Simulation summary

formula & symmetry & case & functional & remark & result \\
\hline
Rb2HgSnSe4 & I-42m & - & r²SCAN+rVV10 & - & volume 30.0 Å³ per atom \\
BaSrPrNbO6 & P-1 & - & HSEsol & 4f levels left out & computed band gap 4.66 eV \\
KV3O7 & C2/m & (001) surface & r2SCAN & - & surface energy 0.41 J/m² \\
YInP2O8 & I-4m2 & - & HSE06 & - & energy of formation -2.62 eV per atom \\
Sn8Pd16RhHf7 & Fm-3m & - & r2SCAN & - & computed band gap 0.00 eV \\
InAu3Ca3 & Cmcm & (041) surface plane & r2SCAN & - & work function 3.19 eV \\
beta-Ga2O3 & C2/m & (100) surface, slab: large & the study of adsorption in HSE06+D4 (starting from r²SCAN's structures) & - & adsorption energy of NH3 by HSE06+D4 -0.89 eV \\
In8Ra8O19 & Cm & (010) surface plane & r2SCAN & - & surface energy 1.79 J/m² \\
chalcopyrite SnBeAs2 & - & (110) surface plane & RPBE & - & adsorption energy of C by RPBE 3.46 eV \\
SnInAg2Y2 & P3m1 & - & r²SCAN+rVV10 & - & energy of formation -0.58 eV per atom \\
Lu2O2Se & P-3m1 & - & r²SCANh & - & computed least direct gap 3.17 eV; computed band gap with spin-orbit coupling 2.93 eV; density 9.45 g/cm³; energy above competing phases -79 meV/atom \\
Cu2HgSiTeS3 & Cm & interstitial Na & r²SCAN, against HSE06's band edges & - & defect's donor level, below the conduction-band bottom 0.04 eV; defect's acceptor level, above the valence-band top 1.16 eV; defect's deepest level, from the nearer band edge 0.04 eV \\